r²SCAN+rVV10 run on Cu3InTe4 (P-4m2), (111) surface finished: E_vac − E_F = 4.94 eV
r2SCAN run on (100)-oriented Sc₃Ir surface (Pnma) finished: E_vac − E_F = 2.83 eV
r2SCAN run on (111)-oriented Mn₃Au₁₁ surface (C2/m) finished: E_vac − E_F = 4.30 eV
r²SCAN+rVV10 run on Sc2Ni2In (P4/mbm), (111) surface, no spin finished: E_vac − E_F = 3.77 eV
r2SCAN run on (201̄)-oriented Ba₃Ge₂N₂ surface (P2₁/m) finished: E_vac − E_F = 2.48 eV
r2SCAN run on (100)-oriented MgHf₄N₅ surface (I4/m) finished: E_vac − E_F = 2.39 eV
r2SCAN run on (011)-oriented FeCo₂B surface (Pnma) finished: E_vac − E_F = 4.45 eV
r2SCAN run on Zr2Co2Pb (P4/mbm), (111) surface finished: E_vac − E_F = 3.83 eV
r2SCAN run on (211)-oriented Ti₂NbBi surface (P4₂/mmc) finished: E_vac − E_F = 3.66 eV
r2SCAN run on (100)-oriented MgAg₆Cd surface (Pmm2) finished: E_vac − E_F = 4.18 eV
r2SCAN run on (113)-oriented Rh₄ZnSi₂ surface (P4/mmm) finished: E_vac − E_F = 4.65 eV
r2SCAN run on (110)-oriented Hf₂TcIr surface (Fm3̄m) finished: E_vac − E_F = 4.47 eV